## Cu2O(100) with 5.6 bridging OH per nm² (a model of copper's native oxide), tricarbonyl(trimethylenemethane)ruthenium adsorbed on a full inhibitor layer of acetic acid (bound by AcOH + OH* → C2H3O2* + H2O; 5.6 per nm²), 1.43 nm² cell
transition-state theory on optB88-vdW//r2SCAN+rVV10 results
remark: not checked against measurements; with estimated vibrations
log10 of the rate constant for non-dissociative desorption in s⁻¹ at 150 °C: 12.1

## bare Ru(0001), (1,3-cyclohexadiene)(p-cymene)ruthenium adsorbed on a full inhibitor layer of butanethiol (bound by BuSH → C4H9S* + ½ H2; 5.7 per nm²), less one molecule per cell,, 1.57 nm² cell
transition-state theory on rev-vdW-DF2//r2SCAN+rVV10 results
remark: not checked against measurements; with estimated vibrations
log10 of the rate constant for non-dissociative desorption in s⁻¹ at 150 °C: 11.6

## amorphous SiO2 surface with an OH density of 4.1 nm⁻², MoO2Cl2 adsorbed on a full inhibitor layer of tris(dimethylamino)(methyl)silane (bound by SiMe(NMe2)3 + H* → SiC5H15N2* + C2H7N; 1.4 per nm²), 1.45 nm² periodic slab model
transition-state theory on HSE06-D3(BJ)//r2SCAN+rVV10 results
remark: not checked against measurements; one patch of a glass that a learned potential made; the slab has a lower form; with estimated vibrations
log10 of the rate constant for non-dissociative desorption in s⁻¹ at 250 °C: 11.6

## clean (110) surface of tungsten, tetrakis(dimethylamido)hafnium adsorbed on a full inhibitor layer of HCOOH (bound by HCOOH → CHO2* + ½ H2; 7.4 per nm²), 1.48 nm² periodic slab model
transition-state theory on rev-vdW-DF2//r2SCAN+rVV10 results
remark: not checked against measurements; with estimated vibrations
log10 of the rate constant for non-dissociative desorption in s⁻¹ at 150 °C: 11.0

## amorphous Ta2O5 surface with an OH density of 4.7 nm⁻², tetrakis(dimethylamido)hafnium adsorbed on a full inhibitor layer of acetic acid (bound by AcOH + OH* → C2H3O2* + H2O; 3.9 per nm²), 1.27 nm² periodic slab model
transition-state theory on optB88-vdW//r2SCAN+rVV10 results
remark: not checked against measurements; one patch of a glass that a learned potential made; the slab has a lower form; with estimated vibrations
log10 of the rate constant for non-dissociative desorption in s⁻¹ at 150 °C: 10.2
log10 of the rate constant for non-dissociative desorption in s⁻¹ at 250 °C: 12.8

## a-Si3N4 surface bearing 4.3 NH2 groups and 4.3 NH groups per nm², tetrakis(dimethylamido)hafnium adsorbed on a full inhibitor layer of pivalic acid (bound by tBuCOOH + NH2* → C5H9O2* + NH3; 3.4 per nm²), 1.16 nm² periodic slab model
transition-state theory on r2SCAN+rVV10 results
remark: not checked against measurements; one patch of a glass that a learned potential made; the slab has a lower form; with estimated vibrations
log10 of the rate constant for non-dissociative desorption in s⁻¹ at 150 °C: 12.6

## clean (100) surface of TiN, bis(ethylbenzene)molybdenum adsorbed on a full inhibitor layer of acetic acid (bound by AcOH → C2H3O2* + ½ H2; 5.6 per nm²), 1.78 nm² periodic slab model
transition-state theory on optB88-vdW//r2SCAN+rVV10 results
remark: not checked against measurements; with estimated vibrations
log10 of the rate constant for non-dissociative desorption in s⁻¹ at 150 °C: 11.0
log10 of the rate constant for non-dissociative desorption in s⁻¹ at 250 °C: 12.4

## amorphous HfO2 surface with an OH density of 6.7 nm⁻², tetrakis(dimethylamido)hafnium adsorbed on a full inhibitor layer of pivalic acid (bound by tBuCOOH + OH* → C5H9O2* + H2O; 3.3 per nm²), 1.19 nm² periodic slab model
transition-state theory on optB88-vdW//r2SCAN+rVV10 results
remark: not checked against measurements; one patch of a glass that a learned potential made; with estimated vibrations
log10 of the rate constant for non-dissociative desorption in s⁻¹ at 150 °C: 10.1
log10 of the rate constant for non-dissociative desorption in s⁻¹ at 250 °C: 11.8
log10 of the rate constant for non-dissociative desorption in s⁻¹ at 350 °C: 13.0

## clean (111) surface of copper, (cyclopentadienyl)tris(dimethylamido)hafnium adsorbed on a full inhibitor layer of benzotriazole (bound by benzotriazole → C6H4N3* + ½ H2; 4.7 per nm²), less one molecule per cell,, 1.48 nm² periodic slab model
transition-state theory on rev-vdW-DF2//r2SCAN+rVV10 results
remark: not checked against measurements; with estimated vibrations
log10 of the rate constant for non-dissociative desorption in s⁻¹ at 150 °C: 12.4

## hydroxylated monoclinic ZrO2(-111), with 4.5 bridging OH per nm², bis(ethylcyclopentadienyl)ruthenium adsorbed on a full inhibitor layer of bis(dimethylamino)dimethylsilane (bound by SiMe2(NMe2)2 + H* → SiC4H12N* + C2H7N; 2.3 per nm²), 1.33 nm² cell
transition-state theory on optB88-vdW//r2SCAN+rVV10 results
remark: not checked against measurements; the reference layer relaxed to a lower form; with estimated vibrations
log10 of the rate constant for non-dissociative desorption in s⁻¹ at 150 °C: 10.2
log10 of the rate constant for non-dissociative desorption in s⁻¹ at 250 °C: 11.8
log10 of the rate constant for non-dissociative desorption in s⁻¹ at 350 °C: 12.8

## Si(100)-(2×1) with H-Si-Si-H surface dimers (one H per dimer atom), H2 adsorbed, 1.18 nm² periodic slab model
transition-state theory on optB88-vdW//r2SCAN+rVV10 results
remark: not checked against measurements
log10 of the rate constant for non-dissociative desorption in s⁻¹ at 150 °C: 12.6
log10 of the rate constant for non-dissociative desorption in s⁻¹ at 250 °C: 12.6
log10 of the rate constant for non-dissociative desorption in s⁻¹ at 350 °C: 12.6
log10 of the rate constant for non-dissociative desorption in s⁻¹ at 450 °C: 12.5

## Si0.5Ge0.5(100)-(2×1), with one H on each dimer atom, aniline adsorbed, 1.22 nm² cell
transition-state theory on optB88-vdW//r2SCAN+rVV10 results
remark: not checked against measurements; one random arrangement of the alloy
log10 of the rate constant for non-dissociative desorption in s⁻¹ at 150 °C: 11.3
log10 of the rate constant for non-dissociative desorption in s⁻¹ at 250 °C: 12.3
log10 of the rate constant for non-dissociative desorption in s⁻¹ at 350 °C: 12.9

## clean (0001) surface of cobalt, tetrakis(dimethylamido)hafnium adsorbed on a full inhibitor layer of acetic acid (bound by AcOH → C2H3O2* + ½ H2; 6.8 per nm²), less one molecule per cell,, 1.47 nm² periodic slab model
transition-state theory on rev-vdW-DF2//r2SCAN+rVV10 results
remark: not checked against measurements; the inhibitors move aside, over an unknown barrier; with estimated vibrations
log10 of the rate constant for non-dissociative desorption in s⁻¹ at 150 °C: 11.7

## amorphous Al2O3 with 7.2 OH per nm², MoCl5 adsorbed on a full inhibitor layer of butanoic acid (bound by nPrCOOH + OH* → C4H7O2* + H2O; 4.5 per nm²), 1.11 nm² cell
transition-state theory on r2SCAN+rVV10 results
remark: not checked against measurements; one patch of a glass that a learned potential made; the slab has a lower form; with estimated vibrations
log10 of the rate constant for non-dissociative desorption in s⁻¹ at 250 °C: 12.5

## bare Ir(111), full inhibitor layer of aniline (bound by aniline → aniline*), 1.59 nm² cell, 1.3 molecules per nm²
transition-state theory on rev-vdW-DF2//r2SCAN+rVV10 results
remark: r2SCAN+rVV10 missed its lab check on layers' densities and losses; one more molecule would fit
log10 of the rate constant for non-dissociative desorption in s⁻¹ at 150 °C: -2.6
log10 of the rate constant for non-dissociative desorption in s⁻¹ at 250 °C: 1.9
log10 of the rate constant for non-dissociative desorption in s⁻¹ at 350 °C: 4.9
log10 of the rate constant for non-dissociative desorption in s⁻¹ at 450 °C: 7.0

## amorphous MoO3 with 4.1 OH/nm² (model of the native oxide on Mo), HfCl4 adsorbed on a full inhibitor layer of butanethiol (bound by BuSH + OH* → C4H9S* + H2O; 4.1 per nm²), 1.46 nm² periodic slab model
transition-state theory on HSE06-D3(BJ)//r2SCAN+rVV10 results
remark: not checked against measurements; one patch of a glass that a learned potential made; with estimated vibrations
log10 of the rate constant for non-dissociative desorption in s⁻¹ at 150 °C: 12.7

## bare Mo(110), H2 adsorbed on a full inhibitor layer of 1,3-dimethylimidazol-2-ylidene (bound by IMe → C5H7N2* + ½ H2; 2.6 per nm²), 1.54 nm² cell
transition-state theory on rev-vdW-DF2//r2SCAN+rVV10 results
remark: r2SCAN+rVV10 missed its lab check on layers' densities and losses
log10 of the rate constant for non-dissociative desorption in s⁻¹ at 150 °C: 12.7
log10 of the rate constant for non-dissociative desorption in s⁻¹ at 250 °C: 12.8
log10 of the rate constant for non-dissociative desorption in s⁻¹ at 350 °C: 12.8
log10 of the rate constant for non-dissociative desorption in s⁻¹ at 450 °C: 12.7